Computed values

- TiMo (space group Pmmn): HSE06 calculated band gap 0.00 eV
- ZnHg2Mg2Te5 (space group I-4m2): HSE06 calculated band gap 1.29 eV
- Ca2ZrPdO6 (space group Fm-3m): HSE06 calculated band gap 3.36 eV
- La3YBiSb3 (space group Amm2): r2SCAN calculated band gap 0.00 eV